Calculated properties

Within DFT-r2SCAN, La8PdAl2 (C2/m) is found to have a ρλ figure of merit along the worst transport axis of 33.9 ×10⁻¹⁶ Ω m².

Within DFT-r2SCAN, DyNi9In2 (P4/mbm) is found to have an average partial charge on dysprosium by Bader partitioning of 1.63 e, an average partial charge on nickel by Bader partitioning of -0.27 e and an average partial charge on indium by Bader partitioning of 0.40 e.

KEr2CuSe4 (Cmcm) was studied in DFT-r2SCAN, where its selenium 4p band centre (filled states only, valence band top at zero) equals -2.85 eV.

Within DFT-r2SCAN, BaGd2Sc2O7 (P42/mnm) is found to have an energy separation to the next valence band of the same spin of 0.00 eV.

Within DFT-r2SCAN, CoRuP (P4/nmm) is found to have a CIELAB lightness L* of 81, a redness (a*) of -1, a b* of 5 and a colour coordinate C* (CIELAB) of 6.

NbPtZn (Immm) was studied in DFT-r2SCAN, where its C11 equals 350 GPa, its C12 equals 114 GPa, its C13 equals 149 GPa, its C22 equals 370 GPa, its C23 equals 117 GPa and its C33 equals 337 GPa.

Within DFT-r2SCAN, HfGaAl (Cmmm) is found to have an average partial charge on hafnium by Bader partitioning of 0.95 e, an average partial charge on gallium by Bader partitioning of -0.86 e and an average partial charge on aluminum by Bader partitioning of -0.09 e.

Within DFT-r2SCAN, ZrCoGa (P-62m) is found to have a Co–Ga nearest-neighbor distance of 2.50 Å and a Zr–Ga nearest-neighbor distance of 2.73 Å.

ReP3 (Pnma) was studied in DFT-r2SCAN, where its bulk modulus divided by modulus of rigidity equals 1.31, its longitudinal sound velocity equals 7.02 km/s, its transverse sound velocity equals 4.32 km/s, its mean sound velocity vm equals 4.77 km/s, its Debye temperature θD equals 569 K and its minimum phonon thermal conductivity equals 1.4 W/(m·K).

Within r²SCAN+rVV10, KAsSe2 (Cc) is found to have a hole effective mass at 8° from the normal to the bc plane of 1.9 m_e, a mh* along b of 4.8 m_e and a mh* (8° from c) of 9.8 m_e.

Within r²SCAN+U, NaZnCo2F8 (Cmmm) is found to have a volume per atom of 12 Å³/atom.

Within DFT-r2SCAN, Mg2Pd4SnSb (R-3m) is found to have a C11 of 186 GPa, a C12 of 94.5 GPa, a C13 of 79.0 GPa, a C33 of 196 GPa, a C44 of 30.6 GPa and a C14 of -21.5 GPa.